With a mean-field microkinetic model on r²SCAN+rVV10//rev-vdW-DF2 (worse than guessing on published processes), we obtain for thermal ALD growth of Ru on Ru(0001) with Ru(C6H6)(η⁴-TMM) in the first half-cycle and HCOOH in the second (doses: 10 Pa for 2 s then 100 Pa for 10 s, with 5 s purges, tmm: trimethylenemethane) (remark: this model missed its lab check; the model has no sink for the precursor's carbon, so any that stays limits growth; no sign that the precursor is stable) a highest temperature of the ALD window (scanned from 50 to 400 °C) of 400 °C.